La2MgSi2 in Immm by DFT-r2SCAN → incompressibility 63 GPa
rhombohedral PtSnGe in R3̄m by DFT-r2SCAN → incompressibility 77 GPa
orthorhombic RbBa₂AsO in Pnma by r2SCAN+rVV10 → incompressibility 37 GPa
ilmenite NaSbO3 in R-3 by r2SCAN+rVV10 → incompressibility 89 GPa
tetragonal LaPrHo₂Sb₂Se₂ in I4/mmm by DFT-r2SCAN → incompressibility 70 GPa
monoclinic LaB₃O₆ in C2/c by DFT-PBEsol → incompressibility 126 GPa
monoclinic Ag₃CrF₆ in C2/c by DFT-r2SCAN → incompressibility 63 GPa
Ba3DyRu2O9 in P63/mmc by DFT-r2SCAN → incompressibility 132 GPa
monoclinic Sr₂CdWO₆ in P2₁/c by r2SCAN+rVV10 → incompressibility 142 GPa
tetragonal Li₂MgPd₂ in I4/mmm by DFT-r2SCAN → incompressibility 50 GPa
monoclinic Ca₂AgReO₆ in P2₁/c by DFT-r2SCAN → incompressibility 98 GPa
triclinic Lu₂Se₃ in P1̄ by DFT-r2SCAN → incompressibility 58 GPa
orthorhombic RhBi₃ in Pnma by r2SCAN+rVV10 → incompressibility 49 GPa
tetragonal Rh₇AsP₃ in I4/mmm by DFT-r2SCAN → incompressibility 176 GPa
monoclinic Fe₂Ti₃O₉ in C2/c by DFT-r2SCAN → incompressibility 213 GPa
orthorhombic NiRh₄Ga₃ in Pmmm by DFT-r2SCAN → incompressibility 216 GPa